Calculations on the (11-20) surface of Li5NCl2 [R-3m] (9.0 Å film) with GGA-PBEsol yield a calculated band gap of 1.7 eV. With GGA-PBE, we obtain for a neutral Si-site vacancy (V_{Si}) (site 1 of 2) in HfSnSi2O8 [No. 119] (36-atom cell, μi = μi(pure element)) a defect formation energy of 14.7 eV. In the lab, bulk GeO2 (hexagonal, quartz type, P3121) shows a band gap of 6.6 eV. Calculations on the hexagonal germanium dioxide (0001) surface (film thickness 9.5 Å) with PBE+D3 yield a calculated band gap of 3.6 eV. Calculations on the YSc2In2N5 (100) surface [No. 12] (film thickness 18.7 Å) with GGA-PBE yield a work function of 5.0 eV. Calculations on ordered TiTa0.5Nb0.5C2 [No. 160] with r²SCAN yield a lattice constant a of 3.121 Å and a lattice constant c of 30.49 Å. Calculations on Ti3SiC4 [No. 215] with GGA-PBEsol yield a longitudinal speed of sound in a polycrystal of 8.060 km/s, a transverse speed of sound in a polycrystal of 3.557 km/s and an elastic Debye temperature of 518.5 K. Calculations on the TiCrSe2 (11-20) surface [No. 164] (film thickness 7.1 Å) with GGA-PBEsol yield a mean distance to the nearest neighbour of 2.483 Å, a distance between the film's outermost nuclei of 5.835 Å and a shortest distance between two atoms of 2.419 Å. Calculations on a two-dimensional structure of MgMnZn2Cl8 with r²SCAN yield an ionization potential of 6.9 eV.